Calculations on the gas-phase dissociative electron attachment e⁻ + Ti(vinyl)4 → Ti(vinyl)3⁻ (rearranged) + C2H3 with r²SCAN-D4//ωB97X-D3(BJ) (remark: not checked against measurements; a ground state's spin is unsure) yield a thermochemical threshold at 0 K of 2.07 eV.
Calculations on the gas-phase dissociative electron attachment e⁻ + RhCp(C2H4)(CO) → Rh(C2H4)(CO) + Cp⁻ with ωB97M-V//ωB97X-D3(BJ) (remark: not checked against measurements) yield a thermochemical threshold at 0 K of 1.73 eV.
With ωB97M-V//ωB97X-D3(BJ), we obtain for the gas-phase dissociative electron attachment e⁻ + SiMe2F(NHSiMe3) → SiMe2F + NHSiMe3⁻ (remark: not checked against measurements) a thermochemical threshold at 0 K of 3.43 eV.
Calculations on the gas-phase dissociative ionization e⁻ + Al(iPr)Cl → Al(iPr) + Cl⁺ + 2 e⁻ with r²SCAN-D4//ωB97X-D3(BJ) (remark: not checked against measurements) yield a thermochemical threshold at 0 K of 17.05 eV.
Calculations on ion-pair production in the gas phase (e + AsCl<sub>2</sub>Br → AsCl<sub>2</sub>⁺ + Br⁻ + e) with CCSD(T)//ωB97X-D3(BJ) (remark: not checked against measurements) yield a thermochemical threshold at 0 K of 7.88 eV.
Calculations on the gas-phase dissociative ionization e⁻ + IrCp(CO)(PMe3) → Ir(CO)(PMe3) + Cp⁺ + 2 e⁻ with PBE0-D3(BJ)//ωB97X-D3(BJ) (remark: not checked against measurements) yield a thermochemical threshold at 0 K of 12.22 eV.
Calculations on the dissociative attachment process e + AlCl₂(OSiH₃) → Cl⁻ + AlCl(OSiH₃) in the gas phase with PBE0-D3(BJ)//ωB97X-D3(BJ) (remark: not checked against measurements) yield a thermochemical threshold at 0 K of 1.35 eV.
With CCSD(T)//ωB97X-D3(BJ), we obtain for the Mo(CO)₂⁺ + NO⁻ channel in the electron-impact ion-pair dissociation of gas-phase Mo(CO)₂(NO) (remark: not checked against measurements; some of this molecule's thresholds have a large triples correction; spin-contaminated) a thermochemical threshold at 0 K of 9.65 eV.